transition-state theory on optB88-vdW//r²SCAN+rVV10 gives the reaction [C4H12NSi]* + Ru(C6H6)(chd) → [C4H12NSi]Ru(C6H6)* + chd (Ru(C6H6)(chd) = (benzene)(1,3-cyclohexadiene)ruthenium) at a full inhibitor layer of bis(dimethylamino)dimethylsilane (bound by SiMe2(NMe2)2 + H* → SiC4H12N* + C2H7N; 2.1 per nm²), less one molecule per cell, on amorphous SiO2 with 4.1 OH per 100 Å² of surface (1.45 nm² slab cell, gas phase at 10 Pa) (remark: not checked against measurements; a spectator ligand has slipped on or left its metal; an unconfirmed saddle; one patch of a glass that a learned potential made; the reference layer relaxed to a lower form; the slab has a lower form; with estimated vibrations) a log10 of the net rate per site in s⁻¹ at 150 °C, ignoring competing reactions of -20.5, a log10 of the net rate per site in s⁻¹ at 250 °C, ignoring competing reactions of -16.8 and a log10 of the net rate per site in s⁻¹ at 350 °C, ignoring competing reactions of -14.3.